Computed values

r2SCAN+D3(BJ) run on Sn2Cd2SiO8 (C2/m) finished: computed band gap = 1.63 eV
r2SCAN meta-GGA run on InGa6As7 (R3m), on the lattice of InGa6P7 finished: mean NN distance = 2.372 Å, average As-site bond length (4 nearest neighbors) = 2.390 Å
GGA-PBEsol run on HfBaAs2O8 (C2/m) finished: V/N = 15.8 Å³/atom
r2SCAN+SOC run on LaIrCu (Imma) finished: computed band gap = 0.00 eV
HSE03 run on BaCF (C2/m) finished: computed band gap = 4.32 eV
rSCAN run on NiFe3N4 (P-43m) finished: reflectance at 589 nm = 66.43 %, index of refraction at 589 nm = 2.662, 589 nm extinction coefficient = 4.279, index of refraction at 193 nm = 1.155, 193 nm extinction coefficient = 1.593
GGA-PBEsol run on Sn2InAu8 (C2/m) finished: V/N = 18.6 Å³/atom
optB88-vdW run on C12F8AuN5O3 (C2) finished: computed band gap = 1.23 eV
vdW-DF3-opt1 run on Ni2GeS4 (Fd-3m), (001) biaxial strain, ε∥ = +3%, ε⊥ = 0 finished: DOS near EF (about ±0.4 eV) = 0.716 states/eV per atom, strain energy = 16.59 meV/atom, mean in-plane stress σ∥ (positive = tensile) = 5.108 GPa
HSE06+D3(BJ) run on C6H6N4O2 (P-1), biaxial ε∥ = +2%, (100) plane (remark: doubtful) finished: direction-averaged hole mass mh (harmonic mean) = 4.906 m0
r2SCAN+D3(BJ) run on SbTeSe4 (C2/m), ordered, space group R-3m finished: DOS near EF (about ±0.4 eV) = 0.315 states/eV per atom, total-energy difference E − E(ordered C2/c) = -2.173 meV/atom
HSE06 hybrid DFT run on Co3Si (P63/mmc) finished: computed band gap = 0.00 eV; vs experimental value: Co3Si (phase not stated): band gap = 0 eV (metallic, no gap)
MVS run on carbon dioxide (CO2) (Pnma) finished: average electron effective mass = 0.76 m0
GGA-PBEsol run on Al3In5P4Sb4 (R3m), biaxial ε∥ = -0.8%, (0001) plane finished: computed band gap = 0.00 eV
r2SCAN meta-GGA run on Ga3In3PSb5 (Pmm2), biaxial ε∥ = -1.2%, (001) plane finished: DOS near EF (about ±0.4 eV) = 0.370 states/eV per atom, mean in-plane stress σ∥ (positive = tensile) = 1.180 GPa
r2SCAN meta-GGA run on calcium ferrite-type CaAl2O4, external pressure of 12 GPa finished: d_max from O to its first coordination shell = 1.938 Å, ΔV/V0 = -5.085 %